Q: What does DFT (LDA) give for Cs3TaO8 (I-42m)?
A: The computed largest E$_g$ near the Fermi energy is 2.990 eV and the computed gap between the highest occupied and lowest unoccupied levels is 2.990 eV.

Task: estimate the DFT-PBE result for the (11-20) surface of CaCN2 (R-3m) (7.4 Å film).
Answer: computed band gap 2.98 eV

Q: What does PET-OMAD-S (machine-learned potential) give for ordered W$_{0.5}$Mo$_{0.5}$Si$_2$ (C2/m)?
A: The Voigt–Reuss–Hill shear modulus is 163.2 GPa, the Hill-averaged Young's modulus is 388.0 GPa, the ν$_H$ is 0.189, the speed of sound (longitudinal, polycrystalline) is 7.227 km/s, the transverse sound velocity v$_t$ of the polycrystalline aggregate is 4.476 km/s and the Debye temperature from elastic constants is 619.8 K.

Q: What does DFT-r2SCAN give for intermetallic LaSnPb$_2$ (P4/mmm)?
A: The density of states N(E) averaged over approximately E$_F$ ± 0.4 eV is 0.571 states/eV per atom.

Task: estimate the DFT (LDA) result for InScAl$_2$N$_4$ (indium scandium aluminum nitride) (Pm).
Answer: volume per atom 12.3 Å³/atom

Task: estimate the DFT-PBEsol result for Si4GeSn3 (P2).
Answer: compression modulus 65 GPa

Q: What does DFT-HSE06 give for a sheet of CuI (P3m1) (4 layers)?
A: The electron affinity χ is 2.62 eV.
Experimentally, CuI (F-43m) has an electron affinity of 3 eV.

Q: What does DFT-PBE give for MoPt$_2$Si$_3$ (molybdenum platinum silicide) (Pmc2$_1$)?
A: The density of states N(E) averaged over approximately E$_F$ ± 0.4 eV is 0.213 states/eV per atom.

Task: estimate the DFT-PBE result for an iron-for-aluminum substitution in ordered In$_{0.5}$Al$_{0.5}$P (I-4m2) (1 in 8).
Answer: a-axis length 8.091 Å, unit cell dimension c 11.44 Å, mean distance between the dopant and its 4 nearest neighbours 2.371 Å and per-atom volume change ΔV/V$_0$ -0.489 %

Task: estimate the DFT-PBE result for Zr3CN2 (Immm).
Answer: ρ$_{calc}$ 6.969 g/cc, average nearest-neighbour interatomic distance 2.308 Å, a-axis length 3.280 Å, unit-cell edge length b 4.627 Å, unit cell dimension c 9.852 Å and average distance from N to its 6 nearest neighbors 2.324 Å

Task: estimate the AM05 result for neutral hydrogen at an interstitial site in rock-salt BaTe (32-atom cell, Te-rich) (remark: doubtful: it includes the strain energy of another functional's geometry).
Answer: formation energy 1.57 eV

Task: estimate the GFN1-xTB (tight binding) result for a neutral vacant germanium site in GeSi$_5$ (I-4m2) (30-atom cell).
Answer: computed gap between the highest occupied and lowest unoccupied levels 0.000 eV